reaction RuCp2* + O* → Ru(Cp)* + cyclo[CH(O)CHCHCHCH]* on Ru(10-15) by harmonic transition-state theory on rev-vdW-DF2 (remark: this method missed its lab check on barriers; only an estimate, as no saddle converged) → common logarithm of the rate constant of the forward reaction in s⁻¹ per site, at 200 °C and unit coverages -11.2, common logarithm of the rate constant of the forward reaction in s⁻¹ per site, at 300 °C and unit coverages -7.2, common logarithm of the rate constant of the forward reaction in s⁻¹ per site, at 400 °C and unit coverages -4.3, log10 of the reverse rate coefficient in s⁻¹ per surface site at 300 °C, for unit coverages of the reacting species -7.9
surface reaction CCHCHCHCHCC_ads → CCCHCHCHCC_ads + H_ads on single-crystal Mo(110) by harmonic transition-state theory on optB88-vdW//rev-vdW-DF2 (remark: the same calculation in rev-vdW-DF2 missed its lab check on barriers) → log₁₀ of the forward rate constant k$_f$ (s⁻¹) at 200 °C 4.0, log₁₀ of the forward rate constant k$_f$ (s⁻¹) at 300 °C 5.6, log₁₀ of the forward rate constant k$_f$ (s⁻¹) at 400 °C 6.8, log10 of the reverse rate coefficient in s⁻¹ per surface site at 300 °C, for unit coverages of the reacting species 3.1
the reaction Cu(acac)2* → Cu(acac)* + acac* on Cu(111), acac: acetylacetonate by harmonic transition-state theory on optB88-vdW//rev-vdW-DF2 (remark: the same calculation in rev-vdW-DF2 missed its lab check on barriers) → log₁₀ of the forward rate constant k$_f$ (s⁻¹) at 200 °C 11.3, log₁₀ of the forward rate constant k$_f$ (s⁻¹) at 300 °C 11.5, log₁₀ of the forward rate constant k$_f$ (s⁻¹) at 400 °C 11.7, log10 of the reverse rate coefficient in s⁻¹ per surface site at 300 °C, for unit coverages of the reacting species 11.5, log10 of the reaction probability per gas-surface collision at 300 °C 0.0
the reaction AlH(CH3)2Cl* + Cu* → Al(CH3)2Cl* + CuH* on Al-terminated θ-CuAl2(001) by harmonic transition-state theory on rev-vdW-DF2 (remark: this method missed its lab check on barriers; an adsorbate has partly split; the surface itself rearranges) → common logarithm of the rate constant of the forward reaction in s⁻¹ per site, at 200 °C and unit coverages 8.5, common logarithm of the rate constant of the forward reaction in s⁻¹ per site, at 300 °C and unit coverages 9.3, common logarithm of the rate constant of the forward reaction in s⁻¹ per site, at 400 °C and unit coverages 9.9
cleavage of adsorbed SiHOC(CF$_3$)(CHC(CF$_3$)(O)) into surface-bound hexafluoroacetylacetonate and SiH on the (211) face of rhodium, hfac: hexafluoroacetylacetonate by harmonic transition-state theory on RPBE//rev-vdW-DF2 (remark: a lower path, on which other bonds change too, may exist; the saddle is mainly another motion than the bond's breaking) → log₁₀ of the forward rate constant k$_f$ (s⁻¹) at 200 °C -3.4, log₁₀ of the forward rate constant k$_f$ (s⁻¹) at 300 °C -0.7, log₁₀ of the forward rate constant k$_f$ (s⁻¹) at 400 °C 1.2, log10 of the reverse rate coefficient in s⁻¹ per surface site at 300 °C, for unit coverages of the reacting species -1.6
reaction Ir(MeCp)(chd)* → Ir(cyclo[CH2CHCHCHCHCH])(MeCp)* + H* on Ir(111) precovered with 5.0 O per nm², 1.61 nm² cell, chd: 1,3-cyclohexadiene by harmonic transition-state theory on r2SCAN+rVV10//rev-vdW-DF2 (remark: the same calculation in rev-vdW-DF2 missed its lab check on clean surfaces' barriers; may be too fast, as any rise to the separated fragments isn't counted) → log₁₀ of the forward rate constant k$_f$ (s⁻¹) at 200 °C 8.8, log₁₀ of the forward rate constant k$_f$ (s⁻¹) at 300 °C 9.6, log₁₀ of the forward rate constant k$_f$ (s⁻¹) at 400 °C 10.2
dissociation of adsorbed CH$_3$CHCH into adsorbed CH$_2$CHCH and H on the Al/Ni-terminated NiAl(110) surface by harmonic transition-state theory on RPBE//rev-vdW-DF2 → log₁₀ of the forward rate constant k$_f$ (s⁻¹) at 200 °C -1.4, log₁₀ of the forward rate constant k$_f$ (s⁻¹) at 300 °C 1.1, log₁₀ of the forward rate constant k$_f$ (s⁻¹) at 400 °C 2.8, log10 of the reverse rate coefficient in s⁻¹ per surface site at 300 °C, for unit coverages of the reacting species 5.0
reaction Co(Me-amd)2* → Co(Me-amd)* + Me-amd* on Si-terminated CoSi2(111), Me-amd: N,N'-dimethylacetamidinate by harmonic transition-state theory on optB88-vdW//rev-vdW-DF2 (remark: the same calculation in rev-vdW-DF2 missed its lab check on barriers; no saddle, as the path falls straight to the products) → log₁₀ of the forward rate constant k$_f$ (s⁻¹) at 200 °C 10.8, log₁₀ of the forward rate constant k$_f$ (s⁻¹) at 300 °C 11.0, log₁₀ of the forward rate constant k$_f$ (s⁻¹) at 400 °C 11.1, log10 of the reverse rate coefficient in s⁻¹ per surface site at 300 °C, for unit coverages of the reacting species 2.1, log10 of the reaction probability per gas-surface collision at 300 °C 0.0